## diffusion of Bi along the fcc Cu Σ5 (210)[001] symmetric tilt GB
r2SCAN results
remark: this method missed its lab check
energy difference between substitutional Bi and the most stable state of Bi there: 0.48 eV
ΔE(Bi_Cu–V_Cu) vs. the lowest-energy Bi configuration there: 0.00 eV
E(Bi interstitial or interstitialcy) − E(most stable Bi state there): 0.66 eV